DFT results

crystal, space group, functional, magnetic moment [μB/atom]
Sr2Pd2In, "C2/c, #15", r2SCAN+rVV10, 0.00